α-Ge, H interstitial defect neighboring substitutional Si, at the measured lattice, charge -1, atom: Ge with 1 Si at 2.39 Å and 3 Ge at 2.44 to 2.45 Å, 2.4 Å from the defect by DFT (r2SCAN) → ground-state Bader charge of Ge -0.11 e, Ge Bader charge variation ΔQ with respect to the perfect lattice -0.11 e